Calculated properties

harmonic transition-state theory on r2SCAN+rVV10//rev-vdW-DF2 gives *RhCl3 → *RhCl2 + *Cl on C2H5*-precovered Rh(111), 5.0 C2H5* nm⁻² (1.01 nm² cell) (remark: the same calculation in rev-vdW-DF2 missed its lab check on clean surfaces' barriers; no saddle, and the path may rise further; the slab's lower magnetic state isn't used; may be too fast, as any rise to the separated fragments isn't counted) a log10 of the reactive sticking probability at 300 °C, assuming no blocking by the layer of 0.0.
r2SCAN gives O-site Cl in monoclinic zirconium(IV) oxide (charge +1, at a 3-fold site of O, C1 symmetry, atom: the defect's Cl, with 3 Zr and 9 O as neighbours) an Einstein wavenumber ν̃_E in the stiffest direction with the remaining atoms held fixed of 436 1/cm, a middle principal Einstein frequency of the atom with the rest of the lattice held fixed of 276 1/cm and an Einstein wavenumber along the softest principal axis (all other atoms fixed) of 192 1/cm.
CCSD(T)//ωB97X-D3(BJ) gives the gas-phase dissociative ionization e⁻ + MoCp(OH)2 → MoCp(OH)⁺ + OH + 2 e⁻ (remark: not checked against measurements; a ground state's spin is unsure) a thermodynamic energy threshold E_thr at 0 K of 9.92 eV.
r2SCAN+rVV10 predicts that the etch step HBr(g) → Br (on 2 Ga) + H (on 1 O) (HBr splitting its H-Br bond, starting over Ga and O) on bare β-Ga2O3(010) (1.37 nm² cell) (remark: the surface is metastable, as it has a lower form; charges from the smooth valence density) has a net Bader charge on the atoms originating from the gas, with the products adsorbed of 0.17 e.
r2SCAN molecular dynamics predicts that one impact of a neutral 4 eV Xe atom on clean (111) surface of platinum (incident at 45° from the normal, on a line that passes 1.61 Å from Pt at the top and 0.84 Å from Pt at the top, slab at 0 K, depths below the host's highest atom, negative above it) (remark: one trajectory, not a mean) has an instantaneous slab kinetic energy (t = 1.3 fs) of 0.00 eV, an instantaneous slab kinetic energy (t = 27.2 fs) of 0.00 eV, an instantaneous slab kinetic energy (t = 53.7 fs) of 0.00 eV, an instantaneous slab kinetic energy (t = 80.1 fs) of 0.00 eV, an instantaneous slab kinetic energy (t = 107.1 fs) of 0.01 eV and an instantaneous slab kinetic energy (t = 130.4 fs) of 0.21 eV.
DD-PBE0 on HSE06 geometries gives Si-site Tc in quartz (silicon(IV) oxide) (P3221) (charge 0, spin 1/2, about C2 symmetry) (remark: the ground state is unsure) a summed spin population Σρ(O) of 0.20 electrons, a summed spin population Σρ(Si) of 0.02 electrons and a summed spin population Σρ(Tc) of 0.78 electrons.
r2SCAN+rVV10 predicts that the etch step (*N)Si(OH)3 + H2O(g) → *NH + Si(OH)4(g) (H2O breaking the last Si-N back bond, with a neighbouring group of the surface as the proton's relay; once the site has reacted with 2 H2O) on β-Si3N4(0001) surface with 6.0 OH groups and 6.0 NH groups per nm² (1.50 nm² cell) (remark: this method missed its lab check on barriers; the reference surface relaxed to a lower form; the surface is metastable, as it has a lower form) has an activation energy Ea with respect to the adsorbed reactant state of 1.73 eV, a transition-state energy minus the sum of the isolated reactant energies of 1.05 eV and a transition-state energy relative to the adsorbed products of 1.83 eV.
r2SCAN on HSE06 geometries gives Al-site Ca paired with Al-site Ca in AlN (aluminium nitride) (charge +1, spin 3/2, about C1 symmetry, nucleus: N with 2 Al at 1.85 to 1.86 Å and 2 Ca at 2.22 to 2.28 Å, with the most spin) (remark: the ground state is unsure) a ¹⁴N NQCC of 5.70 MHz and a spin-up minus spin-down electron count in the atom's Voronoi cell of 0.746 electrons.
RPBE on r2SCAN geometries gives Ti on W's site in amorphous Ta40W35Si25 (mean over sites) (remark: not checked against measurements; a learned potential made the glass; only 1 site gave a value; sites were chosen for an easy hop of the host's atom) an impurity–vacancy binding energy with a neighboring V_W (positive values mean attraction) of -0.13 eV, an energy barrier for hopping into an adjacent W vacancy of 1.94 eV and a vacancy-hop activation energy relative to W self-diffusion (migration barrier difference minus binding energy) of -0.52 eV.
PBE0-D3(BJ)/SMD//B3LYP-D4 gives the reaction of the silicon oxynitride model cluster Si(NH2)(OH)2-OSiH3 with H3PO4 and H3O⁺ in water to break the Si–O bond (3 further explicit waters, etchant at 1 mol/L, its parts already together, associative path) (remark: this method missed its lab check) a free energy of the pre-reaction complex with respect to the isolated reactants at 25 °C of -19.7 kJ/mol, a Gibbs energy of activation Δ‡G for TS1 measured from the isolated reactants (formation of the Si-O bond, 25 °C) of 17.5 kJ/mol, a Gibbs free energy at 25 °C of adduct intermediate Int1 referenced to the infinitely separated reactants of -2.1 kJ/mol, a G(TS2) − ΣG(isolated reactants) for the Si–O bond-forming step at 25 °C of 39.3 kJ/mol, a G(INT2, adduct) − G(separated reactants) at 25 °C of 0.5 kJ/mol and a TS3 free energy referenced to the free reactants (H transfer, 25 °C) of 0.5 kJ/mol.
harmonic transition-state theory on RPBE//rev-vdW-DF2 predicts that the reaction Si2H6* → 2 SiH3* on Si-terminated NbSi2(10-12) precovered with 6.5 Br per nm² (1.53 nm² cell) (remark: the surface itself rearranges; an adsorbed state may be short-lived; the layer rearranges into a higher form than its reference, and a lower one may exist; only an estimate, as no saddle converged; the reactant is unbound in this method, so this means little) has a log10(kf/s⁻¹) at 200 °C of -15.1, a log10(kf/s⁻¹) at 300 °C of -10.7 and a log10(kf/s⁻¹) at 400 °C of -7.5.
PBE0-D3(BJ)//ωB97X-D3(BJ) gives the gas-phase dissociative electron attachment e⁻ + NbCl4(OiPr) → NbCl3(OiPr)⁻ + Cl (remark: not checked against measurements) a thermodynamic energy threshold E_thr at 0 K of 1.43 eV.
r2SCAN+rVV10 predicts that a wurtzite-phase Al0.86B0.14N (0001) layer between two grounded Ta-terminated TaN (111) contacts (8 cation planes thick, ordered alloy with zigzag chains of the rarer cation, rock-salt TaN strained to fit the film, single domain, planes counted from the interface that the polarization points away from) (remark: not checked against measurements; an interface reacted) has a cation ⟨q_Bader⟩ in cation layer 7 of 2.36 e and a cation ⟨q_Bader⟩ in cation layer 8 of 1.80 e.
PBEsol on HSE06 geometries predicts that N on O's site next to N on O's site in cubic Y2O3 (Ia-3) (charge +1, spin 1/2, about C2 symmetry, nucleus: Y with 4 O at 2.25 Å and 2 N at 2.27 Å, 2.27 Å from the atom with the most spin) (remark: the isotropic part lacks core polarization) has an isotropic HFCC of ⁸⁹Y of 4.87 MHz and an Y-89 axial HFCC b (A∥ = a_iso + 2b) of -0.11 MHz.
PBEsol predicts that 2D NbOFCl (NbOI2 prototype), F top / Cl bottom (relaxed from a polar start) (remark: not checked against measurements; another form is lower than the polar one) has a lattice constant along the metal–oxygen chains of 3.841 Å, a periodicity along the halogen-bridged axis of 6.311 Å, a thickness between the outermost atomic planes of 3.48 Å, a metal dimerisation, long minus short metal-metal distance across the halogen bridges of 0.673 Å, a 2D in-plane polarization Pin of 118 pC/m and a vacuum-to-vacuum electrostatic potential step (top minus bottom) of -0.995 V.
r2SCAN on HSE06 geometries gives Hf-site Pt in ordered Hf0.5Zr0.5O2 (Pc) (polar orthorhombic phase, Hf and Zr in alternate (001) planes, charge -3, spin 1/2, about C1 symmetry, nucleus: O with 1 Hf at 1.99 Å, 1 Zr at 2.07 Å and 1 Pt at 2.26 Å, 2.26 Å from the atom with the most spin) (remark: this charge is never the stable one) a ¹⁷O nuclear quadrupole coupling e²Qq/h of -3.61 MHz and a spin-up minus spin-down electron count in the atom's Voronoi cell of 0.143 electrons.